With HSE06, with r²SCAN's spin-orbit correction, we obtain for GeAs2S6 [R3] a computed band gap in the cell of 1.44 eV.
Experiment gives PdP2 (C2/c) a band gap of 0.65 eV. With HSE06, with r²SCAN's spin-orbit correction, we obtain for palladium diphosphide [C2/c, #15] a computed band gap in the cell of 1.00 eV.
Calculations on CdSb2O5 [Pbca, #61] with HSE06, with r²SCAN's spin-orbit correction yield a computed band gap in the cell of 2.32 eV.
Calculations on orthorhombic zinc tin nitride [Pna21, #33] (light: lamp, lifetime: 1, gap: HSE06, bands: semilocal, electron mobility: 590, hole mobility: 22) with HSE06, with r²SCAN's spin-orbit correction (remark: with an input set by hand) yield a computed band gap in the cell of 1.36 eV.
Calculations on ZnIn2SnO6 [R3, #146] (light: lamp, lifetime: 1, gap: HSE06, bands: semilocal) with HSE06, with r²SCAN's spin-orbit correction yield a computed band gap in the cell of 3.00 eV.
Calculations on NaNbS6 [Cc, #9] with HSE06, with r²SCAN's spin-orbit correction yield a computed band gap in the cell of 2.47 eV.
Calculations on Na3BiO3 [I-43m] with HSE06, with r²SCAN's spin-orbit correction yield a computed band gap in the cell of 3.96 eV.
Calculations on chalcopyrite BeSiAs2 with HSE06, with r²SCAN's spin-orbit correction yield a computed band gap in the cell of 1.56 eV.
Calculations on TlYTe4 [P4/nbm, #125] (light: 638, lifetime: 1, gap: G0W0, bands: semilocal) with G0W0 from r²SCAN, with r²SCAN's spin-orbit correction yield a computed band gap in the cell of 0.66 eV.